transition-state theory on ωB97M-V//r2SCAN+rVV10 predicts that the reaction O-H* + ZrCp(NMe2)3 → O-Zr(C5H5)(NMe2)2* + HNMe2 (with further changes of bonds; ZrCp(NMe2)3 = (cyclopentadienyl)tris(dimethylamido)zirconium) on amorphous SiO2 film surface with an areal OH density of 4.1/nm² (1.45 nm² surface unit cell, gas-phase pressure of 10 Pa) (remark: r2SCAN+rVV10 missed its lab check on sticking probabilities; an upper limit; no saddle was found; one patch of a glass that a learned potential made; other bonds change too; the slab has a lower form) has a log10 of the net rate per site in s⁻¹, ignoring competing reactions (150 °C) of 4.2, a log10 of the net rate per site in s⁻¹, ignoring competing reactions (250 °C) of 4.1, a log10 of the net rate per site in s⁻¹, ignoring competing reactions (350 °C) of 4.1 and a log10 of the net rate per site in s⁻¹, ignoring competing reactions (450 °C) of 4.1. transition-state theory on rev-vdW-DF2//r2SCAN+rVV10 gives the reaction O-H* + Mo(NMe2)4 → O-Mo(NMe2)3* + HNMe2 (Mo(NMe2)4 = tetrakis(dimethylamido)molybdenum) on TiN(111) ending in a complete oxygen layer at the would-be nitrogen sites, with every third O atom bonded to H (0.93 nm² surface unit cell, gas-phase pressure of 10 Pa) (remark: this method missed its lab check on sticking probabilities; a lower, reacted state exists; from a constrained structure, not a true saddle; with estimated vibrations) a log10 of the net rate per site in s⁻¹, ignoring competing reactions (150 °C) of 4.1, a log10 of the net rate per site in s⁻¹, ignoring competing reactions (250 °C) of 2.9, a log10 of the net rate per site in s⁻¹, ignoring competing reactions (350 °C) of 1.8 and a log10 of the net rate per site in s⁻¹, ignoring competing reactions (450 °C) of 1.0.